Computed values

When C5As4 (space group R3c) is calculated with r²SCAN+D4, the hole mass (harmonic mean over directions) is 1.046 m_e. We ran GGA-PBEsol on In3Al2P5 (space group R3m) (remark: without LO-TO splitting) and found that its top optical phonon is 448 cm⁻¹. When Ba2LuWO6 (space group Fm-3m) is calculated with GGA-PBEsol, the energy of formation is -3.0 eV per atom. When Bi2Te3-type In2Te3 (under 0.5 GPa) is calculated with r²SCAN, the density of states within about 0.2 eV of the Fermi level is 0.221 states/eV per atom. We ran GGA-PBEsol on SrPdAl3 (space group I4mm) and found that its density of states within about 0.2 eV of the Fermi level is 0.453 states/eV per atom, its shear modulus (Hill average) is 37.03 GPa, its Young's modulus (Hill average) is 95.22 GPa, its elastic constant C11 is 125.5 GPa, its elastic constant C12 is 28.39 GPa and its elastic constant C13 is 60.99 GPa. As measured, unstrained PbO2 (β, P42/mnm) has an optical gap of 1.7 eV. When rutile PbO2 (under biaxial strain of +1% in the (110) plane) is calculated with SCAN+rVV10, the calculated band gap is 0.0 eV. When AuCuCoSn (space group Ama2) is calculated with PET-OMat-S (machine-learned potential), the shear modulus (Hill average) is 27.66 GPa, the Young's modulus (Hill average) is 76.33 GPa, the Poisson's ratio (Hill average) is 0.380, the longitudinal speed of sound in a polycrystal is 3.477 km/s, the transverse speed of sound in a polycrystal is 1.532 km/s and the elastic Debye temperature is 206.8 K. We ran MACE-MPA-0 (machine-learned potential) on LuBiH2O2S2 (space group Pm) and found that its bulk modulus is 48 GPa.